{"formula": "amorphous Ta50N32O18 with one Ta atom replaced by Sn", "case": "site-averaged", "xc": "RPBE on r2SCAN geometries", "remark": "not checked against measurements; a learned potential made the glass; some hops differ from the host atom's; sites were chosen for an easy hop of the host's atom", "binding energy to a neighbouring Ta vacancy (positive if they attract) [eV]": 0.39}
{"formula": "methyl-functionalized amorphous SiO2 (model of SiOCH) with 2.8 Si-CH3/nm² and 1.4 OH/nm²", "case": "reaction Ru(tmm)(CO)3 → Ru(tmm)(CO)2* + CO (Ru(tmm)(CO)3 = tricarbonyl(trimethylenemethane)ruthenium) at a full inhibitor layer of butyl(dimethylamino)dimethylsilane (bound by SiMe2(nBu)(NMe2) + H* → SiC6H15* + C2H7N; 0.7 per nm²), A = 1.45 nm² per cell", "xc": "ωB97M-V//r2SCAN+rVV10", "remark": "not checked against measurements; from a constrained structure, not a true saddle; one patch of a glass that a learned potential made; the slab may have a lower form", "transition-state energy (relative to the separated reactants) [eV]": 1.07, "activation barrier (from the adsorbed state) [eV]": 1.77, "shift of the transition-state energy by the inhibitor (inhibited less uninhibited surface, each at its best site) [eV]": -0.05}
{"formula": "CaF2", "sg": "Fm-3m", "case": "vacancy of F next to interstitial H, charge 0, atom: Ca with 1 H at 2.35 Å and 7 F at 2.35 to 2.36 Å, 2.4 Å from the defect", "xc": "HSE06 ΔSCF on r2SCAN geometries", "remark": "such values missed their lab check, which had only other elements; the H fills the vacancy", "core-level Ca 2p binding-energy shift (relative to the perfect crystal) [eV]": -0.28}
{"formula": "elementary step CCHCHCHCCHCHC* → CCHCHCHC* + CHCHC* on Rh(111) at an N precoverage of 4.0 nm⁻²", "case": "in-plane cell area 1.01 nm²", "xc": "harmonic transition-state theory on r2SCAN+rVV10//rev-vdW-DF2", "remark": "the same calculation in rev-vdW-DF2 missed its lab check on clean surfaces' barriers; the layer rearranges into a higher form than its reference, and a lower one may exist; the slab's lower magnetic state isn't used", "log10 of the forward rate constant in s⁻¹ (200 °C)": -0.4, "log10 of the forward rate constant in s⁻¹ (300 °C)": 2.1, "log10 of the forward rate constant in s⁻¹ (400 °C)": 3.9, "log10 of the backward rate constant in s⁻¹ (300 °C, per site at unit coverages)": 2.7}